DFT (PBEsol) gives neutral Cu on the Mg site (Cu_Mg) in Au5Cu4Mg [P4/mmm, no. 123] (calculated in a cell of 40 atoms) a DOS near E_F (about ±0.4 eV) of 0.292 states/eV per atom.

DFT (PBEsol) predicts that UFe3B2 [P6/mmm] has a DOS near E_F (about ±0.4 eV) of 0.860 states/eV per atom.

r2SCAN+D3(BJ) gives a two-dimensional crystal of GaHgITe [P3m1, no. 156] (3-layer) a cleavage energy of 0.28 J m⁻².

hybrid DFT (HSE06) predicts that the Cd3HgS4 (110) surface [Pmn2_1, no. 31] (10.8 Å thin film) has a surface energy of 0.30 J m⁻².

TASK gives Cd replacing Ag (Cd_Ag) in AgCs3K2Sb2 [R-3m, no. 166] (substituted fraction x = 1/4) (remark: doubtful) a net spin magnetisation per cell of 0.999 μ_B.

DFT (PBEsol) predicts that the Cd2MgS5Zn2 (010) surface [Imm2, no. 44] (7.9 Å thin film) has a CBM depth below vacuum of 4.01 eV.

DFT (r2SCAN) gives Ir substituting for Si in fluorite-type CoSi2 [Fm-3m] (1 in 32) a lattice parameter a of 5.327 Å, a mean dopant–neighbour distance over the 4 closest atoms of 2.339 Å and a volume change per atom of 0.693 %.

B3LYP predicts that a neutral C-on-Ni antisite in NiCN2 [Cmcm] (32-atom cell) has a largest on-site spin moment of 1.593 μ_B.

PET-OMat-S (machine-learned potential) gives Ag2CrF8Ga [Cmmm, no. 65] a lowest zone-center optical phonon frequency (negative if imaginary) of 45.54 1/cm.

DFT (r2SCAN) predicts that NiSiSr [P4/nmm, no. 129] has a lattice parameter a of 3.993 Å and a c lattice constant of 8.881 Å.

DFT (PBEsol) predicts that NiPtSr6 [P312, no. 149] has a VRH shear modulus G of 12.26 GPa, an aggregate Young's modulus Y (VRH) of 30.68 GPa, a Γ-point frequency of the computational cell's topmost phonon branch of 139.1 1/cm, a ΔH_mix relative to Sr3Pt (P6322) and Sr3Ni (P6322) of 0.657 meV per atom, a Poisson's ratio ν_H in the Hill approximation of 0.251 and a longitudinal sound speed in the polycrystalline material of 3.004 km/s.

DFT (r2SCAN) gives the (101) surface of La2Rh2Pd [P4/mbm] (3.4 Å film) a DOS near E_F (about ±0.2 eV) of 0.482 states/eV per atom.

hybrid DFT (HSE06) predicts that the (110) surface of VWPd4 [P4/mmm] (7.7 Å film) has a work function of 4.45 eV.

PBEsol+D3(BJ) predicts that Ag substituting for Mg in MgGeP2 [I-42d] (1 in 10) (remark: doubtful) has a net spin magnetisation per cell of 0.307 μ_B and a largest on-site spin moment of 0.040 μ_B.

DFT (PBEsol) predicts that Sb replacing Sn (Sb_Sn) in CGeSiSn [Pmc2_1, no. 26] (substituted fraction x = 1/8) has an energy of substitution of 0.76 eV.

N12 gives CdMg2O5Zn2 [C2, no. 5] a volume of 12.4 Å³ per atom.